Simulation summary

We ran r2SCAN on HSE06 geometries on the B(C)–B(C) center in 3C-SiC (F-43m) (3C polytype, charge -1, spin 1/2, about C2v symmetry, nucleus: C with 4 Si at 1.88 to 1.89 Å, 6.19 Å from the atom with the most spin, mean of 2 alike) (remark: in a test radical the isotropic part was over 25% off the all-electron value) and found that its carbon-13 contact hyperfine coupling is 3.34 MHz and its ¹³C anisotropic hyperfine parameter b (A∥ = a + 2b) is 1.43 MHz.
When Sb on C's site in C (Fd-3m) (charge 0, spin 1/2, about C3v symmetry, nucleus: C with 4 C at 1.52 to 1.57 Å, 2.58 Å from the atom with the most spin, mean of 3 alike) is calculated with hybrid DFT (HSE06) (remark: the cell is far too small for this state), the carbon-13 contact hyperfine coupling is 37.4 MHz, the ¹³C anisotropic hyperfine parameter b (A∥ = a + 2b) is -0.19 MHz, the net unpaired spin inside the atomic Voronoi polyhedron is 0.017 electrons and the s-orbital spin population in the atom's PAW sphere is 0.004 electrons.
We ran hybrid DFT (HSE06) on the C(O)–Mg(Zr) center in monoclinic ZrO2 (charge +1, spin 1/2, on the O site with 3 Zr at a mean 2.09 Å, about C1 symmetry, nucleus: C with 2 O at 1.36 to 1.40 Å, 1 Mg at 2.10 Å and 1 Zr at 2.36 Å, part of the defect and with the most spin) (remark: this charge is never the stable one) and found that its carbon-13 contact hyperfine coupling is 71.9 MHz, its ¹³C anisotropic hyperfine parameter b (A∥ = a + 2b) is 62.1 MHz, its net unpaired spin inside the atomic Voronoi polyhedron is 0.536 electrons, its s-orbital spin population in the atom's PAW sphere is 0.020 electrons and its p-orbital spin population in the atom's PAW sphere is 0.304 electrons.
We ran hybrid DFT (HSE06) on the C(O)–Si(Hf) center in HfZrO4 (Pc) (polar orthorhombic phase, Hf and Zr in alternate (001) planes, charge -1, spin 1/2, on the O site with 2 Hf and 2 Zr at a mean 2.19 Å, about C1 symmetry, nucleus: C with 1 Si at 1.87 Å, 2 Zr at 2.33 to 2.44 Å and 1 Hf at 2.35 Å, part of the defect and with the most spin) (remark: this charge is never the stable one) and found that its carbon-13 contact hyperfine coupling is 57.4 MHz, its ¹³C anisotropic hyperfine parameter b (A∥ = a + 2b) is 60.1 MHz, its net unpaired spin inside the atomic Voronoi polyhedron is 0.705 electrons, its s-orbital spin population in the atom's PAW sphere is 0.020 electrons and its p-orbital spin population in the atom's PAW sphere is 0.346 electrons.
When the C(Ge)–N(Ge) center in Ge (at the measured lattice, charge 0, spin 1/2, about C3v symmetry, nucleus: C with 3 Ge at 1.99 Å, part of the defect and with the most spin) is calculated with PBEsol on HSE06 geometries, the carbon-13 contact hyperfine coupling is 38.6 MHz, the ¹³C anisotropic hyperfine parameter b (A∥ = a + 2b) is 27.4 MHz and the net unpaired spin inside the atomic Voronoi polyhedron is 0.324 electrons.
When C on N's site next to C on N's site in wurtzite AlN (P63mc) (charge +3, spin 1/2, about Cs symmetry, nucleus: C with 1 C at 1.34 Å and 2 Al at 2.05 to 2.24 Å, part of the defect and with the most spin) is calculated with r2SCAN on HSE06 geometries (remark: in a test radical the isotropic part was over 25% off the all-electron value), the carbon-13 contact hyperfine coupling is 39.9 MHz and the ¹³C anisotropic hyperfine parameter b (A∥ = a + 2b) is 31.3 MHz.
When the C(N)–V(N) center in BN (F-43m) (charge +1, spin 1/2, about Cs symmetry, nucleus: C with 4 B at 1.49 to 1.62 Å, part of the defect, 4.1 Å from the atom with the most spin) is calculated with r2SCAN on HSE06 geometries (remark: in a test radical the isotropic part was over 25% off the all-electron value), the carbon-13 contact hyperfine coupling is 3.02 MHz and the ¹³C anisotropic hyperfine parameter b (A∥ = a + 2b) is 5.09 MHz.
We ran PBEsol on HSE06 geometries on the C(O)–Y(Hf) center in HfO2 (Pca2_1) (charge 0, spin 1/2, on the O site with 4 Hf at a mean 2.18 Å, about C1 symmetry, nucleus: C with 1 O at 1.44 Å, 3 Hf at 2.21 to 2.38 Å and 1 Y at 2.59 Å, part of the defect and with the most spin) (remark: the electron may be partly the host's own) and found that its carbon-13 contact hyperfine coupling is 45.7 MHz, its ¹³C anisotropic hyperfine parameter b (A∥ = a + 2b) is 57.7 MHz and its net unpaired spin inside the atomic Voronoi polyhedron is 0.601 electrons.
When the C(O)–Mg(Ga) center in β-Ga2O3 (charge +2, spin 1/2, on the O site with 3 Ga at a mean 1.91 Å and the Ga site with 6 O at a mean 2.00 Å, about C1 symmetry, nucleus: C with 2 O at 1.37 to 1.40 Å and 1 Ga at 2.01 Å, part of the defect and with the most spin) is calculated with DD-PBE0 on HSE06 geometries, the carbon-13 contact hyperfine coupling is 132 MHz, the ¹³C anisotropic hyperfine parameter b (A∥ = a + 2b) is 70.2 MHz and the net unpaired spin inside the atomic Voronoi polyhedron is 0.657 electrons.